Simulation summary

monoclinic NiPt8Al2 (space group C2/m, #12) | r2SCAN | shear modulus: 68.0 GPa | Young's modulus: 186 GPa | Poisson ratio: 0.37 | density: 17.3 g/cm³ | hydrostatic bulk modulus: 230 GPa | universal anisotropy index: 0.70
Mn3FePd12 (space group P4/mmm) | r2SCAN | magnetisation: 0.95 T | spin polarisation at Fermi level: -48 %
orthorhombic Ti6NbNi5 (space group Cmmm, #65) | r2SCAN | mean Bader charge (Ti): 1.23 e | mean Bader charge (Nb): -0.71 e | mean Bader charge (Ni): -1.33 e
tetragonal La2Pd3GaSi4 (space group P-4m2, #115) | r2SCAN | states at the Fermi level: 0.33 per eV per atom
C14H12CdN8S2 (space group C2/c) | r²SCAN+rVV10 | elastic constant (C44): 6.3 GPa | elastic constant (C55): 11.1 GPa | elastic constant (C66): 4.4 GPa | elastic constant (C15): 0.7 GPa | elastic constant (C25): 2.0 GPa | elastic constant (C35): 5.0 GPa
rhombohedral W2Cr3Fe (space group R-3m, #166) | r2SCAN | sizes of spin moments (with spin-orbit coupling, Cr): 0.24 μB | sizes of spin moments (with spin-orbit coupling, Fe): 2.38 μB | net spin moment (with spin-orbit coupling): 3.26 μB per formula unit
orthorhombic Ca7IrN6 (space group Ibam, #72) | r²SCAN shifted to the HSE06 gap | calculated onset above band gap: 0.02 eV | onset of direct absorption at 10 per μm: 1.30 eV | direct absorption at 589 nm: 9.8 per μm | efficiency of an ideal solar cell 0.5 μm thick by direct absorption: 32.1 %
rhombohedral LaB2C (space group R-3m, #166) | r2SCAN (remark: metallic, and in good metals electrons carry most of the heat) | bulk over shear modulus: 1.37 | longitudinal sound speed: 7.11 km/s | transverse sound speed: 4.32 km/s | mean sound speed: 4.78 km/s | Debye temperature: 605 K | minimum lattice thermal conductivity: 1.6 W/(m K)
Cs3TeO4F (space group P-43m) | r²SCAN+rVV10 | electron density of states mass: 0.70 m_e | effective density of conduction states at 300 K: 1.5e+19 per cm³ | distance to the next conduction band: 2.95 eV | hole mass: 3.4 m_e | hole density of states mass: 22 m_e | effective density of valence states at 300 K: 2.6e+21 per cm³
orthorhombic TiVMn (space group Amm2, #38) | r2SCAN | net moment: 0.22 μB/atom
Y5Rh2Te (space group I4/mcm) | r2SCAN | mean Bader charge (Y): 1.39 e | mean Bader charge (Rh): -2.51 e | mean Bader charge (Te): -1.80 e
CuZnMo2O8 (space group P1) | r2SCAN | magnetisation: 0.068 T
monoclinic C6H4Cl2O2S (space group P21/c, #14) | r²SCAN+rVV10 | field gradient Vzz (S): 19.4 ×10²¹ V/m² | field gradient's asymmetry (S): 0.92 | quadrupole coupling size (S): 32.6 MHz | highest NQR line (S): 18.5 MHz
monoclinic Pb2CdO2BrCl (space group Cm, #8) | r²SCAN+rVV10 | hole density of states mass: 1.3 m_e | effective density of valence states at 300 K: 3.8e+19 per cm³ | distance to the next valence band: 0.69 eV
monoclinic Y5PdS4 (space group C2/m, #12) | r2SCAN | permittivity at 633 nm (ε1): -5.1 | permittivity at 633 nm (ε2): 8.6
orthorhombic ZrTaMo (space group Imma, #74) | r2SCAN | volume: 19.2 Å³/atom
monoclinic C6H7AgN2O2S (space group P21/c, #14) | r²SCAN+rVV10 | mean Bader charge (Ag): 0.57 e | mean Bader charge (C): 0.20 e | mean Bader charge (O): -1.40 e | mean Bader charge (N): -1.39 e | mean Bader charge (H): 0.09 e | mean Bader charge (S): 3.16 e
hexagonal LaCu2Zn (space group P63/mmc, #194) | r2SCAN | nearest neighbours (Cu–Zn): 2.52 Å | nearest neighbours (La–Cu): 2.88 Å
low-temperature lawsonite CaAl2Si2O7(OH)2·H2O (space group Pna21, #33) | r2SCAN | distance to the next valence band: 0.00 eV
tetragonal BaRu2B2 (space group I4/mmm, #139), 99Ru nuclear gamma resonance (NGR) spectrum | r2SCAN | isomer shift against Ru metal (Ru): -0.12 mm/s | quadrupole coupling (Ru): 1.29 mm/s | field gradient Vzz (Ru): 16.7 ×10²¹ V/m² | field gradient's asymmetry (Ru): 0.00
orthorhombic Ba2InGaO5 (space group Cmc21, #36) | r2SCAN | elastic constant (C44): 42.3 GPa | elastic constant (C55): 42.8 GPa | elastic constant (C66): 48.6 GPa
orthorhombic SrLaGe (space group Pnma, #62) | r2SCAN | mean Bader charge (Sr): 1.25 e | mean Bader charge (La): 0.91 e | mean Bader charge (Ge): -2.17 e
NH4FeCl4 (space group I41/a) | r²SCAN+U+rVV10 | net moment: 0.00 μB/atom
tetragonal In2Ga9Al (space group P4/mmm, #123) | r2SCAN | mean Bader charge (In): 0.21 e | mean Bader charge (Ga): -0.14 e | mean Bader charge (Al): 0.82 e
orthorhombic IrPtB (space group Fdd2, #43) | r2SCAN | mean Bader basin volume (Ir): 15.3 Å³ | mean Bader basin volume (Pt): 16.3 Å³ | mean Bader basin volume (B): 5.9 Å³
Ca3Mg2Cu2P4 (space group P-3m1) | r2SCAN | distance to the next valence band: 0.00 eV
CdSnGeAsP (space group P1) | r2SCAN | elastic constant (C11): 98.7 GPa | elastic constant (C12): 47.1 GPa | elastic constant (C13): 28.7 GPa | elastic constant (C22): 90.5 GPa | elastic constant (C23): 40.5 GPa | elastic constant (C33): 103 GPa
tetragonal ordered Pt3In0.5Ga0.5 (space group P4/mmm, #123) | r2SCAN | mean Bader basin volume (Pt): 16.9 Å³ | mean Bader basin volume (In): 12.7 Å³ | mean Bader basin volume (Ga): 10.3 Å³
tetragonal LaMg2Sn2 (space group I4/mmm, #139) | r2SCAN | unscreened plasma energy of free electrons: 4.31 eV | least unscreened plasma energy over polarisations: 3.42 eV | lowest plasmon: 12.42 eV | plasmonic quality −ε1/ε2 at 633 nm: 0.01 | sunlight absorbed by an opaque piece: 45 % | daylight through a 10 nm film: 27 %
monoclinic TlMoF6 (space group C2/m, #12) | HSE06 | calculated least direct gap: 2.06 eV
orthorhombic W5Mn (space group Cmmm, #65) | r2SCAN | colour CIELAB (L*): 81 | colour CIELAB (a*): 1 | colour CIELAB (b*): 5 | colour CIELAB (C*): 5
SrPtO3 (space group Pnma) | r2SCAN | energy of formation: -1.66 eV/atom